First-principles data

r²SCAN+rVV10 run on wz-GaN:Sr,Ti with 12.5% Sr and 12.5% Ti as percentages of all cation sites, single-domain, fully relaxed Ga36Sr6Ti6N48 supercell, one special quasi-random structure (remark: not checked against measurements) finished: C11 = 260 GPa, C12 = 128 GPa, C13 = 103 GPa, C33 = 277 GPa, C44 = 68 GPa
HSE06 on r²SCAN geometries run on low-density amorphous InGaZnO4 (5.53 g/cm³), hydroxyl's H at interstitial H (charge +1) (remark: such values missed their lab check, which had only other elements; a learned potential made the glass; some sites aren't minima in HSE06; some sites include a lasting rearrangement of the glass) finished: absolute ²H quadrupole coupling constant C_Q, averaged over 32 sites = 0.254 MHz, lowest absolute value of C_Q(²H) across 32 sites = 0.125 MHz, unsigned quadrupolar coupling C_Q of the ²H nucleus, greatest value among 32 sites = 0.310 MHz, SD (1σ) of abs(C_Q) for ²H over 32 sites = 0.047 MHz, mean magnitude of the ²H quadrupolar coupling constant C_Q over the 5 sites whose O is bonded to 1 Ga and 2 Zn = 0.266 MHz, size of the quadrupole coupling C_Q of ²H (mean over the 4 sites where its O is bonded to 2 In) = 0.257 MHz
harmonic transition-state theory on RPBE//rev-vdW-DF2 run on bond scission of adsorbed CH2CH2OH that gives CH2CHOH* and H* on rhodium (111) finished: log10 k_f(200 °C) in s⁻¹ = 6.9, log10 k_f(300 °C) in s⁻¹ = 8.0, log10 k_f(400 °C) in s⁻¹ = 8.7, base-10 logarithm of the per-site reverse rate constant in s⁻¹ at 300 °C and unit coverages = 6.0
rev-vdW-DF2//r²SCAN+rVV10 run on dimerized Si(100)-(2×1) with one terminal Si-Cl bond per dimer atom, etch step (*Si)2(*SiCl)Si• + ClF3(g) → (*Si)2(*SiCl)SiF + ClF2(g) (the dangling bond taking F from ClF3), 1.18 nm² supercell (remark: r2SCAN+rVV10 missed its lab check on barriers; a structure isn't fully relaxed; no saddle was found; other bonds change too; semilocal DFT tends to lower or remove radicals' barriers) finished: overall energy barrier (largest increase from any state to a subsequent one, including desorption) = 2.15 eV
scalar-relativistic r²SCAN run on an isolated pair of neutral Mg and Ag atoms, lowest electronic state found, positive if the Ag end is positive finished: electric dipole moment at an internuclear distance of 0.2 Å = -1.17 D, electric dipole moment at an internuclear distance of 0.25 Å = -2.05 D, electric dipole moment at an internuclear distance of 0.3 Å = -2.79 D, electric dipole moment at an internuclear distance of 0.35 Å = -3.52 D, electric dipole moment at an internuclear distance of 0.4 Å = -0.01 D, electric dipole moment at an internuclear distance of 0.45 Å = 0.48 D
HSE06 run on β-Si3N4 [P6_3/m, no. 176], titanium at an interstitial site (remark: a lower state may be missing; less sure for a partly filled d or f shell; the host's gap may be too narrow; this method missed its lab check) finished: transition level ε(+2/+1) measured from the VBM = 2.79 eV, transition level ε(+2/+1) measured down from the CBM = 2.98 eV, transition level ε(+1/0) measured from the VBM = 5.02 eV, transition level ε(+1/0) measured down from the CBM = 0.74 eV, transition level ε(0/−1) measured from the VBM = 5.42 eV, transition level ε(0/−1) measured down from the CBM = 0.34 eV
LAK on r²SCAN geometries run on amorphous In-Zn oxide (In:Zn = 1:3), O atom (neighbours Zn at 1.84 Å (which has 3 O), Zn at 2.01 Å (4 O), Zn at 2.08 Å (4 O), Zn at 2.35 Å (5 O); 3.54 Å from the defect) at an O vacancy (charge +2; the missing O was bonded to 1 In and 3 Zn; nearest metals In at 2.1 Å, Zn at 2.3 Å, Zn at 2.7 Å, Zn at 3.1 Å and Zn at 3.2 Å) (remark: such values missed their lab check; a learned potential made the glass) finished: NQCC C_Q for ¹⁷O = 3.26 MHz, quadrupolar asymmetry = 0.30
RPBE//rev-vdW-DF2 run on Mo(110): AlH2(N(CH3)2)* -> AlH(N(CH3)2)* + H* finished: activation energy (E_a) relative to the adsorbed reactant state = 0.02 eV, transition-state level on the energy profile, with the gas-phase reactant as zero = -1.96 eV
r²SCAN run on HfO2 [Pca2_1, no. 29], hydrogen at an interstitial site, spin state with total moment 1 μB for defect charge 0 and 0 μB for defect charge -1, metastable form of the defect at charge 0 (remark: one charge is never the lowest (negative U); from an extrapolated curve; such barriers missed their lab check, and real ones can be far lower) finished: height of the crossing point above the initial-state minimum in the configuration coordinate diagram, electron capture at q = 0 = 0.07 eV, hole capture barrier E_b (classical, CCD, initial charge state q = -1) = 0.01 eV
binary-encounter-Bethe (BEB) theory on Hartree-Fock orbitals with an ωB97M-V threshold run on gaseous YCl2(NCO), name: dichloro(isocyanato)yttrium (remark: not checked against measurements; Hartree-Fock's electronic state may differ from DFT's) finished: rate coefficient for ionization by electron impact (Maxwell–Boltzmann distribution, k_BT_e = 2 eV) = 2e-16 m³/s, rate coefficient for ionization by electron impact (Maxwell–Boltzmann distribution, k_BT_e = 3 eV) = 2.1e-15 m³/s, rate coefficient for ionization by electron impact (Maxwell–Boltzmann distribution, k_BT_e = 5 eV) = 1.6e-14 m³/s, rate coefficient for ionization by electron impact (Maxwell–Boltzmann distribution, k_BT_e = 10 eV) = 9e-14 m³/s
r²SCAN-D4//PBE0-D3(BJ) run on gas-phase reaction SnH3(OH) → SnH2(OH) + H finished: bond dissociation enthalpy (BDE) at 298 K = 296.4 kJ/mol
BEEF-vdW on rescaled rev-vdW-DF2 geometries run on O_Ta in ε-TaN(10-11) (N termination, site depth 0.6 Å), O does not stay on-site when relaxed (remark: the same calculation in rev-vdW-DF2 missed its lab check on pure metals; metastable, as the impurity lies over 1 eV lower away from the site; reference state: metastable, as a structure with a displaced host atom lies over 1 eV lower) finished: solute segregation energy (zero at the corresponding site 3.7 Å deep, negative where this site is more stable) = -2.48 eV
optB88-vdW//r²SCAN+rVV10 run on clean Ru(0001) surface, reaction [C2H3N3]* + Ru(tmm)(CO)3 → [C2H3N3]Ru(tmm)(CO)2* + CO (Ru(tmm)(CO)3 = tricarbonyl(trimethylenemethane)ruthenium) at a full inhibitor layer of 1,2,4-triazole (bound by triazole → C2H3N3*; 3.8 per nm²), less one molecule per cell,, 1.57 nm² surface unit cell (remark: not checked against measurements; the top may be a constrained point on the way into the layer) finished: TS energy relative to separated reactants = -0.40 eV
rev-vdW-DF2 run on (101)-oriented alpha-cristobalite SiO2 with 4.9 Q3 Si-OH surface sites per nm², band of the scissor of SiH2 bonded to I and O (one mode per cell) at the reacting site after the step O-H* + SiH2I2 → O-SiH2I* + HI, 1.6 nm² supercell (remark: such values missed their lab check in r2SCAN+rVV10; the product may have lower forms) finished: harm. freq. = 931 cm^-1
r²SCAN run on GaN (P63mc) with Cd on 2.08% of the Ga sites (9.2×10²⁰ cm⁻³), periodic array of neutral dopants, at the undoped r2SCAN lattice, no spin-orbit coupling (remark: not checked against measurements) finished: Fermi energy below the valence band edge for jellium doping of the pure host to the same hole density = 0.133 eV
a collision-limit estimate on ωB97M-V//PBE0-D3(BJ) run on gas-phase reaction RuCp(allyl)(CO) → RuCp(CO) + allyl (remark: not checked against measurements; unsure, as CCSD(T) disagrees) finished: upper limit of log10 k∞ (k∞ in s⁻¹) at 200 °C = -18.2, upper limit of log10 k∞ (k∞ in s⁻¹) at 300 °C = -11.4, upper limit of log10 k∞ (k∞ in s⁻¹) at 400 °C = -6.7
HSE06 run on zinc-blende SiC, lead substitutional on carbon, charge-neutral finished: Pb-Si bond length (4 nearest Si atoms) = 2.29 Å, Pb–Si bond-stretching force constant (4 nearest Si neighbours) = 17.8 eV/Å²
HISS run on O vacancy near the (11-20)-oriented 4H-SiC/SiO2 interface, 4.9 Å into the amorphous SiO2 from interface 1, at a site bonded to 2 Si, Fermi level at the VBM of 4H-SiC, against O2 molecules (remark: one site in one model; not converged with the cell's size; not checked against measurements) finished: defect formation energy E_f for q = +2 = 2.30 eV
ωB97M-V//ωB97X-D3(BJ) run on electron-impact ion-pair formation from gas-phase OCH2CF3 giving rearranged CF3CH2⁺ and O⁻, parent molecule: 2,2,2-trifluoroethoxyl radical (remark: not checked against measurements) finished: reaction threshold energy from thermochemistry at 0 K = 11.35 eV
r²SCAN-D4//ωB97X-D3(BJ) run on GaH3(NH3)(g) dissociating to GaH3(g) and NH3(g) (remark: not checked against measurements) finished: bond cleavage energy at 0 K = 0.89 eV
rev-vdW-DF2 run on the reaction Si(CH3)2(N(C(CH3)(NCH(CH3)2))(CH(CH3)2))* → iPr-amd* + Si(CH3)2* on Cu(111), iPr-amd: N,N'-diisopropylacetamidinate (remark: this method missed its lab check) finished: activation energy (E_a) relative to the adsorbed reactant state = 0.67 eV
RPBE//rev-vdW-DF2 run on CH2CH surface species on a Mo3Si(110) slab with silicon termination (remark: the same calculation in rev-vdW-DF2 missed its lab check) finished: formation energy relative to CH4(g) and H2(g) = 2.50 eV
r²SCAN ΔSCF run on amorphous In-Ga-Zn-O (In:Ga:Zn = 4:2:3), In atom (neighbours O at 2.10, 2.11, 2.13, 2.15 and 2.26 Å; nearest metal Ga at 3.10 Å; 2.26 Å from the defect) at an O vacancy (charge +2; the missing O was bonded to 4 In; nearest metals In at 2.3 Å, In at 2.3 Å, In at 2.6 Å, In at 2.6 Å and In at 3.3 Å) (remark: not checked against measurements; a learned potential made the glass; without the cell's charged background, about 0.2 eV higher per unit of positive charge) finished: In 3d chemical shift in binding energy, referenced to the average of all In sites in the defect-free film = 0.38 eV
PBE0-D3(BJ) run on gas-phase reaction AlI2 → AlI + I finished: d_reactant(Al-I), leaving ligand = 2.493 Å, summed Wiberg-Mayer bond order to the departing ligand = 1.17, reciprocal of the compliance constant of the bond that breaks = 149 N/m, QTAIM charge of the leaving ligand in the reactant = -0.71 e, electronic dissociation energy to unrelaxed fragments = 208 kJ/mol